Calculated properties

Ba2Pd2Bi3 (Cmcm, no. 63)
functional: r2SCAN+rVV10
free-carrier plasma energy without interband screening: 2.26 eV
minimum unscreened ħω_p over polarizations: 1.60 eV
lowest-energy plasmon: 11.41 eV
percentage of solar radiation absorbed by an opaque slab: 50 %
T_lum (film thickness 10 nm): 35 %
hyperbolic bandwidth: 0.00 eV

CaLaSn (P4/nmm, no. 129)
functional: r²SCAN
free-carrier plasma energy without interband screening: 1.71 eV
minimum unscreened ħω_p over polarizations: 1.62 eV
lowest-energy plasmon: 11.96 eV
percentage of solar radiation absorbed by an opaque slab: 56 %
T_lum (film thickness 10 nm): 29 %
hyperbolic bandwidth: 0.00 eV

La2MgCBi (P4/mmm, no. 123)
functional: r2SCAN+rVV10
free-carrier plasma energy without interband screening: 3.40 eV
minimum unscreened ħω_p over polarizations: 3.07 eV
lowest-energy plasmon: 10.77 eV
percentage of solar radiation absorbed by an opaque slab: 58 %
T_lum (film thickness 10 nm): 34 %
hyperbolic bandwidth: 0.00 eV

Ba3Al2Ge4 (C2/m, no. 12)
functional: r²SCAN
free-carrier plasma energy without interband screening: 2.11 eV
minimum unscreened ħω_p over polarizations: 1.49 eV
lowest-energy plasmon: 11.55 eV
percentage of solar radiation absorbed by an opaque slab: 58 %
T_lum (film thickness 10 nm): 30 %
hyperbolic bandwidth: 0.00 eV

Pd3Cu4Ag (I4/mmm, no. 139)
functional: r²SCAN
free-carrier plasma energy without interband screening: 5.62 eV
−Re(ε)/Im(ε) at a wavelength of 633 nm: 0.57
percentage of solar radiation absorbed by an opaque slab: 34 %
T_lum (film thickness 10 nm): 28 %
hyperbolic bandwidth: 0.00 eV
average imaginary part of the interband relative permittivity (800–2500 nm): 31

La3NiPd (P21/m, no. 11)
functional: r²SCAN
free-carrier plasma energy without interband screening: 2.28 eV
minimum unscreened ħω_p over polarizations: 1.92 eV
lowest-energy plasmon: 10.33 eV
−Re(ε)/Im(ε) at a wavelength of 633 nm: 0.44
percentage of solar radiation absorbed by an opaque slab: 37 %
T_lum (film thickness 10 nm): 26 %

Ba2RuRhSi2 (P-4m2)
functional: r2SCAN+rVV10
free-carrier plasma energy without interband screening: 2.46 eV
minimum unscreened ħω_p over polarizations: 2.29 eV
lowest-energy plasmon: 10.55 eV
percentage of solar radiation absorbed by an opaque slab: 57 %
T_lum (film thickness 10 nm): 48 %
hyperbolic bandwidth: 0.00 eV

LaNiRhB2C (I-4m2, no. 119)
functional: r²SCAN
free-carrier plasma energy without interband screening: 3.91 eV
minimum unscreened ħω_p over polarizations: 3.71 eV
lowest-energy plasmon: 11.35 eV
percentage of solar radiation absorbed by an opaque slab: 48 %
T_lum (film thickness 10 nm): 23 %
hyperbolic bandwidth: 0.00 eV